{"formula": "Sr3Co2TaO9", "sg": "C2", "xc": "r2SCAN+U shifted to the HSE06 gap", "refractive index extrapolated to infinite wavelength": 2.84, "high-frequency dielectric constant": 8.09, "real refractive index (589 nm)": 2.65, "long-wavelength birefringence": 0.795, "optical anisotropy Δn (589 nm)": 1.351, "optical absorption edge at 1 μm⁻¹ (direct transitions only) [eV]": 1.28}
{"formula": "C15H9NO2", "sg": "P-1", "xc": "HSE06", "calculated Eg (direct) [eV]": 1.63, "calculated fundamental gap including spin–orbit effects [eV]": 1.63}
{"formula": "Sc4Pt3Sn", "sg": "R-3m", "xc": "r²SCAN", "remark": "metallic, and in good metals electrons carry most of the heat", "ratio of bulk to shear moduli (K/G)": 4.23, "longitudinal acoustic velocity [km s⁻¹]": 4.13, "S-wave velocity VS [km s⁻¹]": 1.75, "average speed of sound [km s⁻¹]": 1.98, "TD [K]": 222, "minimal lattice thermal conductivity (k_min) [W/mK]": 0.60}
{"formula": "TlTcH2Br8", "sg": "C2/m", "xc": "r2SCAN+rVV10", "calculated bandgap energy [eV]": 0.6}
{"formula": "ScMg4Zn7", "sg": "P3m1", "xc": "r²SCAN", "width of the hyperbolic frequency range [eV]": 0.00, "mean interband ε″ (800–2500 nm)": 70}
{"formula": "C28H26N2O4Ti", "sg": "C2", "xc": "r2SCAN+rVV10", "energy separation between the two highest valence bands [eV]": 0.04}
{"formula": "Ca2Cu6P5", "sg": "I4/mmm", "xc": "r²SCAN", "Ca 3d projected DOS at the Fermi level (states/eV per Ca atom)": 0.11, "Cu 3d projected DOS at the Fermi level (states/eV per Cu atom)": 0.095, "P 3p projected DOS at the Fermi level (states/eV per P atom)": 0.23}
{"formula": "Sn(SO4)2·2H2O", "sg": "P21/c", "xc": "HSE06", "calculated bandgap energy [eV]": 5.8}
{"formula": "BaMgAu4Zn2", "sg": "R-3m", "xc": "r²SCAN", "η of the EFG at Zn": 0.00, "magnitude of the Zn quadrupole coupling constant [MHz]": 14.6, "frequency of the uppermost Zn NQR line [MHz]": 4.39}
{"formula": "HfRh6SiP3", "sg": "P-6", "xc": "r²SCAN", "Hf 5d projected DOS at the Fermi level (states/eV per Hf atom)": 0.39, "Rh 4d projected DOS at the Fermi level (states/eV per Rh atom)": 0.36, "Si 3p projected DOS at the Fermi level (states/eV per Si atom)": 0.18, "P 3p projected DOS at the Fermi level (states/eV per P atom)": 0.12}
{"formula": "AgTaO2F2", "sg": "P21/m", "xc": "r²SCAN", "average volume per atom [Å^3/atom]": 14}
{"formula": "Sc3ZrSn2N2", "sg": "P3m1", "xc": "r²SCAN", "modulus of rigidity [GPa]": 77.6, "Young's modulus [GPa]": 192, "Poisson coefficient": 0.24, "ρ [g/cc]": 6.00, "bulk modulus (K) [GPa]": 123, "universal anisotropy factor AU": 0.05}
{"formula": "CdB2O2(OH)4", "sg": "C2/c", "xc": "r²SCAN", "hole mass 11° off the a-axis [mₑ]": 0.78, "effective mass of holes in the b direction [mₑ]": 2.1, "effective mass of holes at 11° to the ab-plane normal [mₑ]": 4.1}
{"formula": "FrI2F", "sg": "P4/mmm", "xc": "r2SCAN+rVV10", "calculated Eg (direct) [eV]": 1.55, "calculated fundamental gap including spin–orbit effects [eV]": 1.23, "calculated smallest direct gap including spin–orbit coupling (SOC) [eV]": 1.23}
{"formula": "Ca3Ir4Ge4", "sg": "Immm", "xc": "r²SCAN", "Re(ε) at 633 nm": -0.52, "ε″(633 nm)": 20}
{"formula": "gallium metaphosphate (GaP3O9)", "sg": "Cc", "xc": "r²SCAN", "electron effective mass [mₑ]": 0.55}
{"formula": "Hf6O", "sg": "P-31m", "xc": "r²SCAN", "average QTAIM atomic volume of Hf [Å³]": 21.0, "average QTAIM atomic volume of O [Å³]": 10.1}
{"formula": "Hf3IrN", "sg": "Cmcm", "xc": "r²SCAN", "absorption cross section per unit volume of a small sphere in water from 400 to 700 nm [μm²/μm³]": 16, "absorption cross section per unit volume of a small sphere in water from 700 to 1350 nm [μm²/μm³]": 4.6}
{"formula": "antiperovskite Yb3SnO", "xc": "r²SCAN", "λ at the reflectance dip [nm]": 580, "reflectance at the dip minimum [%]": 38}
{"formula": "TiNi4Al3", "sg": "P4/mmm", "xc": "r²SCAN", "absorption cross section per unit volume of a small sphere in water from 400 to 700 nm [μm²/μm³]": 14, "absorption cross section per unit volume of a small sphere in water from 700 to 1350 nm [μm²/μm³]": 8.0}
{"formula": "InGeAsS", "sg": "P3m1", "xc": "r2SCAN+rVV10", "Ge–As nearest-neighbor distance [Å]": 2.47, "In–S nearest-neighbor distance [Å]": 2.51}
{"formula": "ScNi7", "sg": "Fm-3m", "xc": "r²SCAN", "ħω_p [eV]": 4.47, "RMS Fermi velocity [×10⁵ m/s]": 2.81, "figure of merit ρ0λ [×10⁻¹⁶ Ω m²]": 8.03, "current spin polarisation P [%]": 15}
{"formula": "pseudowollastonite-type strontium metasilicate", "xc": "r²SCAN", "elastic constant C46 [GPa]": 1.3}
{"formula": "CsZn2Br5", "sg": "P21/m", "xc": "r2SCAN+rVV10", "average QTAIM atomic volume of Cs [Å³]": 38.8, "average QTAIM atomic volume of Zn [Å³]": 13.8, "average QTAIM atomic volume of Br [Å³]": 37.7}
{"formula": "NaPd4P2", "sg": "Cmmm", "xc": "r²SCAN", "R(450 nm) [%]": 53, "R(550 nm) [%]": 55, "R(633 nm) [%]": 58, "R(650 nm) [%]": 59}
{"formula": "Ho4RhIn", "sg": "F-43m", "xc": "r²SCAN", "unscreened free-electron (Drude) plasma energy [eV]": 1.23, "lowest plasmon energy [eV]": 12.79, "opaque-surface solar absorptance α_sol [%]": 43, "luminous transmittance T_lum for a 10 nm thin film [%]": 25, "mean interband ε″ (800–2500 nm)": 43}
{"formula": "Cs3AgPd2F9", "sg": "P-3m1", "xc": "HSE06", "calculated bandgap energy [eV]": 0.0}
{"formula": "TiPtCu4", "sg": "F-43m", "xc": "r²SCAN", "elastic constant C11 [GPa]": 299, "elastic constant C12 [GPa]": 134, "elastic constant C44 [GPa]": 72.6}
{"formula": "praseodymium monosilicide (PrSi)", "sg": "Pnma", "xc": "r²SCAN", "unscreened free-electron (Drude) plasma energy [eV]": 3.19, "minimum unscreened plasma energy over polarizations [eV]": 2.47, "lowest plasmon energy [eV]": 13.78, "opaque-surface solar absorptance α_sol [%]": 53, "luminous transmittance T_lum for a 10 nm thin film [%]": 27, "width of the hyperbolic frequency range [eV]": 0.00}
{"formula": "SrSnP", "sg": "P4/nmm", "xc": "r2SCAN+rVV10", "average volume per atom [Å^3/atom]": 28}
{"formula": "In2O(TeO3)2", "sg": "C2/c", "xc": "HSE06", "calculated Eg (direct) [eV]": 4.13, "calculated fundamental gap including spin–orbit effects [eV]": 3.98, "calculated smallest direct gap including spin–orbit coupling (SOC) [eV]": 4.10}
{"formula": "KPbFe2Br8", "sg": "C2/m", "xc": "r2SCAN+U+rVV10", "average partial charge on potassium by Bader partitioning [e]": 0.87, "average partial charge on lead by Bader partitioning [e]": 1.23, "average partial charge on iron by Bader partitioning [e]": 1.33, "average partial charge on bromine by Bader partitioning [e]": -0.60}